a stack of α-In2Se3-type Ga2Se3 (fourfold side up), α-In2Se3-type Ga2Se3 (fourfold side up) and α-In2Se3-type Ga2Se3 (fourfold side down) (bottom to top) in AcBbA BaCcB CaAbC stacking, sites lettered from the bottom, anions in capitals by optB86b-vdW (remark: not checked against measurements) -> fixed lattice constant (a = a_monolayer) 3.800 angstrom
Sc3OsC4 (scandium osmium carbide) (#71), r2SCAN structure, axes a < b < c by r²SCAN+SOC + Boltzmann transport with a constant relaxation time (remark: the same calculation in r2SCAN missed its lab check on Hall coefficients for a constant mean free path; the mean Hall coefficient's sign depends on the scattering that is assumed; so anisotropic that a polycrystal's value can lie far from the mean) -> ordinary low-field Hall coefficient R_H for B ∥ a at 295 K (negative for electrons) -0.136 ×10⁻¹⁰ m³/C, weak-field ordinary Hall coefficient at 295 K with the magnetic field along the b axis 4.62 ×10⁻¹⁰ m³/C, 295 K low-field ordinary Hall coefficient (B along c, electrons negative, holes positive) 1.83 ×10⁻¹⁰ m³/C, ordinary Hall coefficient R_0 in the weak-field limit at 295 K, averaged over directions (negative for electron-like carriers) 2.10 ×10⁻¹⁰ m³/C
bare Co(0001) surface, surface Co atom (bonded to 9 Co, and to C of the adsorbate; 0.1 Å above the adsorbate-free surface's top heavy atom; one of 6 alike) beside reacted InMe3 (split into CH3In (on Co) and 2 × CH3 (on Co)), coverage 1.19 per nm² by PBEsol ΔSCF on r²SCAN+rVV10 geometries (remark: its lab check passed, but had no case like this; other products may be lower; about the mean of a spin-split line) -> Co 2p3/2 chemical shift referenced to the substrate's own Co 2p3/2 line -0.14 eV
isolated system of one neutral phosphorus atom and one neutral selenium atom, lowest electronic state found, spin-unrestricted by scalar-relativistic r²SCAN -> spin-squared expectation value ⟨S²⟩ at 1.8 Å 0.76, spin-squared expectation value ⟨S²⟩ at 2 Å 0.76